DFT results

## Ba2PbInO6 [Fm-3m]
G₀W₀@r²SCAN results
G0W0 band narrowing at the Fermi level (r2SCAN starting point): 3 %
width of the occupied bands in r²SCAN-based single-shot GW: 5.77 eV
G0W0 quasiparticle weight at the Fermi level (r2SCAN starting point): 0.50

## Sr2ZrNbO6 [C2/m]
G₀W₀@r²SCAN results
G0W0 band narrowing at the Fermi level (r2SCAN starting point): 11 %
width of the occupied bands in r²SCAN-based single-shot GW: 0.57 eV
G0W0 quasiparticle weight at the Fermi level (r2SCAN starting point): 0.57

## SnI3 [R-3c]
G₀W₀@r²SCAN results
G0W0 band narrowing at the Fermi level (r2SCAN starting point): -16 %
width of the occupied bands in r²SCAN-based single-shot GW: 4.48 eV
G0W0 quasiparticle weight at the Fermi level (r2SCAN starting point): 0.62

## TlBaSn2O6 [Fm-3m]
G₀W₀@r²SCAN results
G0W0 band narrowing at the Fermi level (r2SCAN starting point): -7 %
width of the occupied bands in r²SCAN-based single-shot GW: 9.77 eV
G0W0 quasiparticle weight at the Fermi level (r2SCAN starting point): 0.55